First-principles data

## Nb1 Pt1 S2 Te2 in P2/m, No. 10
vdW-DF-cx results
formation energy: -0.57 eV atom⁻¹

## Ba1 Cd1 Pd2 in Pmmn, No. 59
r²SCAN results
formation energy: -0.56 eV atom⁻¹

## Ba2Pt2Pd2Sb3 in I-4m2
OFR2 results
formation energy: -0.79 eV atom⁻¹

## Ge1 In2 Te4 in I-4m2, No. 119
PET-OMat-S (machine-learned potential) results
formation energy: -0.13 eV atom⁻¹

## Cd1 O6 Sn4 Zn1 in Pm, No. 6
GAM results
remark: doubtful: it includes the strain energy of another functional's geometry
formation energy: -1.04 eV atom⁻¹

## Al8 Sn1 in I4/mmm, No. 139
GGA-PBEsol results
formation energy: 0.06 eV atom⁻¹

## C2 Si2 Ta3 Ti1 in P3m1, No. 156
GGA-PBEsol results
formation energy: -0.69 eV atom⁻¹

## Al1 Sc2 Zn1 in P4/mmm, No. 123
RPA@r²SCAN results
formation energy: -0.42 eV atom⁻¹

## Li2 Se3 U1 in C2/m, No. 12
GGA-PBEsol results
formation energy: -1.16 eV atom⁻¹

## Mg1 Mn1 Ni6 in P-6m2, No. 187
PET-OMat-S (machine-learned potential) results
formation energy: -0.09 eV atom⁻¹

## Al1 Br4 Ga3 S4 in Cm, No. 8
r²SCAN+D3(BJ) results
formation energy: -1.12 eV atom⁻¹

## Co5PdGe3 in Amm2
r²SCAN results
remark: doubtful
formation energy: -0.05 eV atom⁻¹

## Al2 Fe1 In1 Rh4 in P4/mmm, No. 123
DFT-LDA results
remark: not the ground state; doubtful: it includes the strain energy of another functional's geometry
formation energy: -0.60 eV atom⁻¹

## C1 N1 Ta1 Ti3 in Amm2, No. 38
vdW-DF2 results
remark: doubtful: it includes the strain energy of another functional's geometry
formation energy: -0.85 eV atom⁻¹

## As1 Bi2 In6 Ti15 in Fmmm, No. 69
OFR2 results
remark: doubtful: it includes the strain energy of another functional's geometry
formation energy: -0.25 eV atom⁻¹

## Cu1 In1 Si1 Te4 in I-4, No. 82
HSE results
formation energy: -0.29 eV atom⁻¹